First-principles data

Na₅WO₄N (Cmc2₁, orthorhombic) was studied in DFT (r2SCAN), where its bulk modulus equals 64.1 GPa.

Within DFT (r2SCAN), SrLa₂Ru (P-3m1, trigonal) is found to have a bulk modulus of 21.1 GPa.

Within r²SCAN+rVV10, CuAu-ordered InGaSb2 (P-4m2) is found to have a bulk modulus of 49.9 GPa.

Bi(NO3)(SeO3) (C2/c) was studied in r²SCAN+rVV10, where its bulk modulus equals 34.2 GPa.